DFT results

DFT (r2SCAN) run on bare zinc-blende ZnS(110), recoil ejection of S from the surface, sulfur at a depth of 2.05 Å from the slab's highest atom, attached through 4 S–Zn bonds, recoiling perpendicularly outward, 0 K, 1.22 nm² cell finished: mean length of its S-Zn bonds to the surface (before the kick) = 2.32 Å, Bader charge of the kicked S (before the kick) = -0.93 e, mean Bader charge of the Zn bonded to it (before the kick) = 0.92 e